Calculated properties

We ran MACE-MPA-0 (machine-learned potential) on MgNi2Al in P4/mmm (ε_[110] = +1.5%, uniaxial) (remark: without LO-TO splitting) and found that its maximum zone-center phonon frequency (no LO-TO splitting) is 302 cm⁻¹.